{"formula": "TaSiC2", "sg": "P63mc", "xc": "SevenNet-0 (machine-learned potential)", "remark": "doubtful: it relaxed to a cell whose proportions differ from the given one's by over 8%", "V/N [A^3/atom]": 12.0}
{"formula": "NiCo3Si8", "sg": "Pm-3m", "case": "at a pressure of 8 GPa", "xc": "PBEsol", "V/N [A^3/atom]": 12.2}